Simulation summary

Crystal	Space group	Case	Method	Remark	Result
BaCuAlSi2	I-4m2	+0.8% uniaxial strain along [001]	PBEsol	-	density of states within about 0.2 eV of the Fermi energy 0.246 states/eV per atom; strain energy 0.449 meV per atom; uniaxial stress (tension positive) 0.781 GPa
GeS2SiY4	I-4m2, tetragonal	-	PBEsol	doubtful: the average over energy may be far from the value at the Fermi level itself, and can even change the other way	density of states within about 0.2 eV of the Fermi energy 0.235 states/eV per atom
Hf5Se	C2/m, monoclinic	-	GAM	-	density of states within about 0.2 eV of the Fermi energy 1.107 states/eV per atom
B6GaMn2	R-3m, rhombohedral	-	WC	-	density of states within about 0.2 eV of the Fermi energy 0.397 states/eV per atom; near-EF spin polarization 44.99 %; highest spin magnetic moment among all atomic sites 2.328 Bohr magnetons
AgAu6Pd	Cmmm, orthorhombic	-	r²SCAN	-	density of states within about 0.2 eV of the Fermi energy 0.301 states/eV per atom
AuPd2Zn3	P4/mmm, tetragonal	(001) biaxial strain, ε = +1.5%	PBEsol	-	density of states within about 0.2 eV of the Fermi energy 0.310 states/eV per atom; strain energy 1.360 meV per atom; mean in-plane stress σ∥ (positive = tensile) 1.044 GPa
BaLaZn2Si2	P-3m1	-	LAK	-	density of states within about 0.2 eV of the Fermi energy 0.534 states/eV per atom
Ag3AuAl4	P4/mmm	-	HSE06	-	density of states within about 0.2 eV of the Fermi energy 0.220 states/eV per atom
InPt2SrZn	I-4m2, tetragonal	-	r²SCAN	-	density of states within about 0.2 eV of the Fermi energy 0.402 states/eV per atom; intraband plasma frequency ωp (isotropic average) 5.656 eV; intraband plasma energy for polarisation parallel to the basal plane 5.586 eV; ωp ∥ c 5.793 eV; ρ × λ (directional average) 13.23 10⁻¹⁶ Ω m²; in-plane ρ0 × λ (⊥ c) 13.19 10⁻¹⁶ Ω m²
S2SeSn2Te	P3m1, trigonal	uniaxial strain ε = +0.5% along [1-100]	r2SCAN+D3(BJ)	-	density of states within about 0.2 eV of the Fermi energy 0.182 states/eV per atom; strain energy 0.173 meV per atom; uniaxial stress (tension positive) 0.371 GPa
Co2FeGa	Fm-3m, cubic	uniaxial strain ε = -0.75% along [111]	SCAN+rVV10	-	density of states within about 0.2 eV of the Fermi energy 0.312 states/eV per atom; mean magnitude of the group velocity on the Fermi surface 5.712 10⁵ m/s; near-EF spin polarization 24.13 %; highest spin magnetic moment among all atomic sites 2.874 Bohr magnetons; strain energy 0.800 meV per atom; uniaxial stress (tension positive) -2.972 GPa
Ge3S2Se2Te2	P3m1, trigonal	same cell size and shape as Hf3S2Se2Te2	r2SCAN+rVV10	-	density of states within about 0.2 eV of the Fermi energy 0.380 states/eV per atom
In3PSTe	P3m1, trigonal	-	TM	doubtful	density of states within about 0.2 eV of the Fermi energy 0.289 states/eV per atom
B4TiV	Immm, orthorhombic	-	r2SCAN+SOC	-	density of states within about 0.2 eV of the Fermi energy 0.298 states/eV per atom
W2TiSiC4	P3m1	+2% biaxial strain in the (0001) plane	PBEsol	-	density of states within about 0.2 eV of the Fermi energy 0.468 states/eV per atom; strain energy 8.848 meV per atom; mean in-plane stress σ∥ (positive = tensile) 5.749 GPa
Hf3InTi	Imm2, orthorhombic	uniaxial strain ε = +3% along [100]	LDA	-	density of states within about 0.2 eV of the Fermi energy 1.096 states/eV per atom; strain energy 2.173 meV per atom; uniaxial stress (tension positive) 1.363 GPa
HfNb8	I4/mmm, tetragonal	same cell size and shape as Nb8V	r²SCAN	-	density of states within about 0.2 eV of the Fermi energy 1.363 states/eV per atom
CaLaRu2Sn2	P4mm	+4.5% biaxial strain in the (001) plane, other dimensions held	mBEEF	-	density of states within about 0.2 eV of the Fermi energy 0.554 states/eV per atom; strain energy 56.18 meV per atom; mean in-plane stress σ∥ (positive = tensile) 7.785 GPa
MoNi5	Cmmm, orthorhombic	at 8 GPa	HSE06	-	density of states within about 0.2 eV of the Fermi energy 0.442 states/eV per atom
Ba2CaO6Ta	C2/m, monoclinic	-	HSE06	-	density of states within about 0.2 eV of the Fermi energy 0.737 states/eV per atom
AgPdSc	I4mm, tetragonal	-	BEEF-vdW	-	density of states within about 0.2 eV of the Fermi energy 0.606 states/eV per atom; mean magnitude of the group velocity on the Fermi surface 4.149 10⁵ m/s
AgAlZn	P-6m2, hexagonal	-	LDA (VWN)	-	density of states within about 0.2 eV of the Fermi energy 0.407 states/eV per atom
Al4CoCuNi2	Pmmm, orthorhombic	-	SOGGA	-	density of states within about 0.2 eV of the Fermi energy 0.476 states/eV per atom
CdSn4Te5	I4, tetragonal	-	LDA	-	density of states within about 0.2 eV of the Fermi energy 0.108 states/eV per atom
B2 nickel monoaluminide	-	-	mBEEF	-	density of states within about 0.2 eV of the Fermi energy 0.394 states/eV per atom; mean magnitude of the group velocity on the Fermi surface 7.333 10⁵ m/s
AsBNb2	P6_3/mmc, hexagonal	-	HSE06	-	density of states within about 0.2 eV of the Fermi energy 0.251 states/eV per atom; Voigt–Reuss–Hill shear modulus 136.9 GPa; isotropic Young's modulus in the Voigt–Reuss–Hill (VRH) scheme 337.5 GPa; single-crystal elastic constant C11 332.8 GPa; single-crystal elastic constant C12 129.5 GPa; single-crystal elastic constant C13 147.1 GPa
AlMgSr	P4/nmm, tetragonal	-	HISS	-	density of states within about 0.2 eV of the Fermi energy 0.614 states/eV per atom
CaPd2Zr2	I4/mmm, tetragonal	-	LDA	-	density of states within about 0.2 eV of the Fermi energy 0.603 states/eV per atom
As3LiTi2	P-4m2, tetragonal	-	rSCAN	-	density of states within about 0.2 eV of the Fermi energy 0.391 states/eV per atom
CuO	P42/mmc	-	optB88-vdW	-	density of states within about 0.2 eV of the Fermi energy 0.567 states/eV per atom; mean magnitude of the group velocity on the Fermi surface 2.888 10⁵ m/s
AgAl4Ir2Ni	Cmmm, orthorhombic	-	PBEsol	-	density of states within about 0.2 eV of the Fermi energy 0.317 states/eV per atom; Voigt–Reuss–Hill shear modulus 66.75 GPa; isotropic Young's modulus in the Voigt–Reuss–Hill (VRH) scheme 178.2 GPa; ν (Hill average) 0.335; longitudinal acoustic velocity (polycrystalline average) 5.163 km/s; S-wave velocity of the polycrystalline material 2.572 km/s
AgBMgRh2	P4/mmm, tetragonal	-	SCAN	-	density of states within about 0.2 eV of the Fermi energy 0.166 states/eV per atom